{"compound": "Nb4AlC3", "space_group": "P63/mmc", "system": "at 300 K", "method": "DFT-r2SCAN", "median speed of heat-carrying phonons along the highest-κ direction [km s⁻¹]": 2.0, "median phonon scattering time for heat-carrying modes in the direction of best heat conduction [ps]": 37}